Q: What does PBEsol ΔSCF on r²SCAN+rVV10 geometries give for a C atom (in a molecule with no bond to the surface; bonded to H, 2 C and Mo; one of 12 alike) of intact adsorbed Mo(C6H6)2 on amorphous SiO2 with 4.1 OH per nm² (coverage 0.69 per nm²) (remark: not checked against measurements; one small patch, and a learned potential made the glass; the surface is metastable, as it has a lower form)?
A: The core-level C 1s binding-energy shift (relative to C bonded to H, 2 C and Mo in gaseous Mo(C6H6)2) is 0.08 eV.

Q: What does r²SCAN ΔSCF on r²SCAN+rVV10 geometries give for a C atom (bonded to 3 H and N; one of 2 alike) of intact adsorbed 1,3-dimethylimidazol-2-ylidene on amorphous Al₂O₃ bearing 7.2 OH groups per square nanometer (coverage 0.90 per nm²) (remark: not checked against measurements; one small patch, and a learned potential made the glass; the surface is metastable, as it has a lower form)?
A: The core-level C 1s binding-energy shift (relative to C bonded to 3 H and N in gaseous IMe) is -0.01 eV, the initial-state part of the C 1s shift (relative to C bonded to 3 H and N in gaseous IMe) is 0.84 eV and the final-state (screening) part of the C 1s shift (relative to C bonded to 3 H and N in gaseous IMe) is -0.85 eV.

Task: estimate the PBEsol ΔSCF on r²SCAN+rVV10 geometries result for a C atom (bonded to H and 2 C, and to Ir of the surface; C-C 1.42 to 1.51 Å, C-surface Ir 2.17 Å; one of 3 alike) of intact adsorbed benzene on Ir(111), with a quarter layer of O in fcc hollows (2×2) (coverage 0.98 per nm²) (remark: not checked against measurements; a bond of the surface opens).
Answer: core-level C 1s binding-energy shift (relative to C bonded to H and 2 C in gaseous C6H6, after adding the adsorbate-free surface's work function) -0.66 eV

Task: estimate the PBEsol ΔSCF on r²SCAN+rVV10 geometries result for a C atom (in C12H33HfN4; bonded to 3 H and C; C-C 1.53 Å; one of 3 alike) of reacted Hf(NEtMe)4 (turned into C12H33HfN4 (with H from the slab, on O)) on (2×1)-reconstructed Si(100) surface with one Si–OH and one Si–H per dimer, all Si–OH on the same side of the row (coverage 0.42 per nm²) (remark: not checked against measurements; other products may be lower).
Answer: carbon 1s core-electron binding energy shift (ΔCEBE) from the C site with 3 H and one C as bonded neighbours in an isolated TEMAH molecule -0.46 eV

Task: estimate the HSE06 ΔSCF on r²SCAN+rVV10 geometries result for a C atom (bonded to H, C and N; 1.1 Å below the adsorbate-free surface's top heavy atom) of intact adsorbed imidazole on amorphous HfO₂ bearing 6.7 OH groups per square nanometer (coverage 0.84 per nm²) (remark: not checked against measurements; one small patch, and a learned potential made the glass).
Answer: core-level C 1s binding-energy shift (relative to C bonded to H, C and N in gaseous imidazole, 1.37 and 1.37 Å from its heavy neighbours) -0.66 eV

Q: What does PBEsol ΔSCF on r²SCAN+rVV10 geometries give for a C atom (in C6H18N3Ti; bonded to 3 H and N; C-N 1.46 Å; one of 5 alike) of the adsorbed product of the step Ti(NMe2)4 → Ti(NMe2)3* + NMe2* on bare Ru(0001) (coverage 0.99 per nm²) (remark: not checked against measurements; the product may have lower forms)?
A: The C 1s core-electron binding energy shift (ΔCEBE) referenced to C attached to 3 H and one N in gaseous Ti(N(CH3)2)4 after addition of the work function of the surface without adsorbates is -0.37 eV.

Q: What does PBEsol ΔSCF on r²SCAN+rVV10 geometries give for a C atom (bonded to F and 2 C; one of 2 alike) of intact adsorbed hexafluorobutadiene on bare TiN(100) (coverage 0.86 per nm²) (remark: not checked against measurements; partly dissociated, with a bond stretched by over 18%; at best metastable, as a reacted form is lower)?
A: The core-level C 1s binding-energy shift (relative to C bonded to 2 C and F in gaseous C4F6, after adding the adsorbate-free surface's work function) is -4.70 eV.

Task: estimate the RPBE ΔSCF on r²SCAN+rVV10 geometries result for a C atom (in C2H5; bonded to 3 H and C) of reacted GaEt3 (split into C4H10Ga (on O) and C2H5 (on Mo)) on p(2×1)-O/Mo(110) (0.5 ML, threefold hollow) (coverage 0.89 per nm²) (remark: not checked against measurements; other products may be lower).
Answer: ΔEB(C 1s) relative to C bonded to 3 H and C in GaEt3(g), after adding the adsorbate-free surface's work function Φ -1.08 eV

Q: What does PBEsol ΔSCF on r²SCAN+rVV10 geometries give for a C atom (in C4H12NSi; bonded to 2 H, N and C; one of 2 alike) of the adsorbed product of the step O-H* + SiH2(NEt2)2 → O-SiH2(NEt2)* + HNEt2 on hydroxylated monoclinic ZrO₂ (-111) facet with 4.5 μ-OH groups per nm² (coverage 0.75 per nm²) (remark: not checked against measurements; the product may have lower forms)?
A: The core-level C 1s binding-energy shift (relative to C bonded to 2 H, N and C in gaseous SiH2(NEt2)2) is -0.53 eV.

Task: estimate the PBEsol ΔSCF on r²SCAN+rVV10 geometries result for a C atom (in C2H5Zn; bonded to 3 H and C) of the adsorbed product of the step N-H* + ZnEt2 → N-ZnEt* + C2H6 on β-Si₃N₄(0001) (6.0 NH₂/nm², 6.0 NH/nm²) (coverage 0.67 per nm²) (remark: not checked against measurements; the product may have lower forms).
Answer: core-level C 1s binding-energy shift (relative to C bonded to 3 H and C in gaseous ZnEt2) -1.64 eV

Q: What does PBEsol ΔSCF on r²SCAN+rVV10 geometries give for a C atom (bonded to 3 C and Ru; one of 3 alike) of intact adsorbed (2,4-dimethylpentadienyl)(ethylcyclopentadienyl)ruthenium on bare RuAl(110) (coverage 1.00 per nm²) (remark: not checked against measurements; partly dissociated, with a bond stretched by over 18%)?
A: The core-level C 1s binding-energy shift (relative to C bonded to 3 C and Ru in gaseous Ru(EtCp)(dmpd), 1.43, 1.43, 1.50 and 2.15 Å from its heavy neighbours, after adding the adsorbate-free surface's work function) is -1.00 eV.

Q: What does PBEsol ΔSCF on r²SCAN+rVV10 geometries give for a C atom (in C2H6N; bonded to 3 H and N; one of 2 alike) of the adsorbed product of the step Ta(NMe2)5 → Ta(NMe2)4* + NMe2* on clean amorphous InGaZnO₄ surface (coverage 0.86 per nm²) (remark: not checked against measurements; one small patch, and a learned potential made the glass; the product may have lower forms)?
A: The core-level C 1s binding-energy shift (relative to C bonded to 3 H and N in gaseous Ta(NMe2)5) is 0.38 eV.

Task: estimate the HSE06 ΔSCF on r²SCAN geometries result for an In-for-Si substitution (In_{Si}) in 4H-silicon carbide in P6₃mc (4H polytype, charge -1, on the Si site with 4 C at 1.89 to 1.90 Å, atom: C with 3 Si at 1.83 Å and 1 In at 2.12 Å, 2.1 Å from the defect) (remark: such values missed their lab check).
Answer: C 1s core-level shift relative to the same site in the perfect crystal -1.07 eV and C 1s core-level binding energy shift relative to the average over C sites in the perfect crystal -1.04 eV

Task: estimate the PBEsol ΔSCF on r²SCAN+rVV10 geometries result for a C atom (bonded to H, 2 C and Co; one of 5 alike) of intact adsorbed CoCp(CO)2 on bare C54-TiSi2(001) (coverage 0.64 per nm²) (remark: not checked against measurements; the thin slab distorts; the surface is metastable, as it has a lower form; at best metastable, as a reacted form is lower; a bond of the surface opens).
Answer: core-level C 1s binding-energy shift (relative to C bonded to H, 2 C and Co in gaseous CoCp(CO)2, after adding the adsorbate-free surface's work function) -2.36 eV